Calculations on a Zn atom (bonded to 4 O at 1.90 to 2.08 Å) in a-In–Ga–Zn–O with cation ratio In:Ga:Zn = 1:1:4 (sample 3, generated by quenching, no defect introduced) with r2SCAN (remark: such values missed their lab check; a learned potential made the glass) yield a ⁶⁷Zn quadrupole coupling C_Q (eQV_zz/h) of 20.8 MHz and a η (EFG) of 0.86.
Calculations on MoO(NH)Cl(ad) → MoONCl(ad) + H(ad) on β-Mo₂N(001) (Mo/N-terminated) with harmonic transition-state theory on r2SCAN+rVV10//rev-vdW-DF2 (remark: the same calculation in rev-vdW-DF2 missed its lab check on barriers) yield a log10 of the forward rate constant in s⁻¹ at 200 °C of 4.1, a log10 of the forward rate constant in s⁻¹ at 300 °C of 5.7, a log10 of the forward rate constant in s⁻¹ at 400 °C of 6.8 and a log10 of the reverse rate constant in s⁻¹ at 300 °C, per site at unit coverages of 2.1.
Calculations on an O atom (bonded to 3 Ga; 3.09 Å from the defect) at an O vacancy (charge +2; the missing O was bonded to 2 In and 1 Zn; nearest metals In at 2.2 Å, Zn at 2.5 Å, Ga at 2.9 Å, In at 3.4 Å and Zn at 3.5 Å) in a-InGaZnO₄ model prepared by cooling at 3 K/ps with r2SCAN (remark: such values missed their lab check; a learned potential made the glass) yield a ¹⁷O quadrupole coupling constant (C_Q) of 6.01 MHz and a η (EFG) of 0.48.
Calculations on tetrakis(tert-butoxo)hafnium adsorbed on a full inhibitor layer of trimethoxy(propyl)silane (bound by Si(nPr)(OMe)3 + H* → SiC5H13O2* + CH4O; 2.8 per nm²) on amorphous SiO₂ surface with an OH density of 4.1 nm⁻² (surface cell area 1.45 nm², p = 10 Pa) with transition-state theory on r2SCAN+rVV10 (remark: not checked against measurements; one patch of a glass that a learned potential made; the slab has a lower form; with estimated vibrations) yield a log10 of the equilibrium fractional coverage by the intact molecule at 250 °C, ignoring reactions of -9.4.
Calculations on the Ni_Ru defect 2.1 Å below the Ru(0001) surface with rev-vdW-DF2 (remark: this method missed its lab check on pure metals) yield an E_sub (Ni replacing Ru, vs. solid Ru and FM solid Ni) of 0.47 eV and an energy of segregation from the corresponding site 4.2 Å deep to this site (negative if favorable) of 0.14 eV.
With r2SCAN, we obtain for a Ga atom (bonded to 4 O; 3.88 Å from the defect) at an O vacancy (charge +2; the missing O was bonded to 1 Ga and 3 Zn; nearest metals Ga at 2.5 Å, Zn at 2.6 Å, Zn at 2.7 Å, Zn at 2.8 Å and Ga at 3.6 Å) in amorphous Ga-Zn-O with Ga:Zn = 1:1 (remark: such values missed their lab check; a learned potential made the glass; includes a lasting rearrangement of the glass) a quadrupole interaction constant C_Q of the ⁷¹Ga nucleus of 19.2 MHz and a η (EFG) of 0.05.
With rev-vdW-DF2, we obtain for W-for-Zr substitution in a freestanding 1T-phase ZrSe₂ monolayer (remark: such values missed their lab check) a trap level Et − Ev (2+/+) of -0.23 eV, a trap depth Ec − Et (2+/+) of 0.69 eV, a vacuum-aligned ε(+2/+1) of -5.99 eV, a trap level Et − Ev (+/0) of 0.08 eV, a trap depth Ec − Et (+/0) of 0.38 eV and a vacuum-aligned ε(+1/0) of -5.69 eV.
With ωB97X-D3(BJ), we obtain for the saddle point for the gas-phase Al(CH₃)₂Cl + SiHCl₃ → Al(SiCl₃)(CH₃)₂ + HCl silylation reaction (on the S = 0 spin surface) an absolute frequency of the imaginary mode of 477 1/cm and a Σq_Hirshfeld (atoms of reactant 1) of 0.06 e.